{"compound": "Hf2RhTa2", "space_group": "No. 139", "system": "face: (1 1 0)", "method": "DFT (r2SCAN)", "surface energy of the lowest termination of (110) [J/m²]": 2.14, "work function of the lowest termination of (110) [eV]": 4.18}
{"compound": "CuLi2P", "space_group": "No. 194", "system": "face: (1 1 0)", "method": "DFT (r2SCAN)", "surface energy of the lowest termination of (110) [J/m²]": 0.89}
{"compound": "In9La11Rh4", "space_group": "No. 65", "system": "face: (1 1 0)", "method": "DFT (PBEsol)", "surface energy of the lowest termination of (110) [J/m²]": 0.76, "work function of the lowest termination of (110) [eV]": 2.87}
{"compound": "B2LaNi2", "space_group": "No. 15", "system": "face: (1 1 0)", "method": "DFT (r2SCAN)", "surface energy of the lowest termination of (110) [J/m²]": 0.99, "work function of the lowest termination of (110) [eV]": 2.46}
{"compound": "InTi2W", "space_group": "No. 123", "system": "face: (1 1 0)", "method": "DFT (r2SCAN)", "surface energy of the lowest termination of (110) [J/m²]": 1.52, "work function of the lowest termination of (110) [eV]": 4.41}
{"compound": "AgMg2Sc", "space_group": "No. 225", "system": "face: (1 1 0)", "method": "DFT (r2SCAN)", "surface energy of the lowest termination of (110) [J/m²]": 0.83, "work function of the lowest termination of (110) [eV]": 3.70}
{"compound": "Sc3PtZn2", "space_group": "P-3m1", "system": "face: (1 1 0)", "method": "DFT (r2SCAN)", "surface energy of the lowest termination of (110) [J/m²]": 1.32, "work function of the lowest termination of (110) [eV]": 3.73}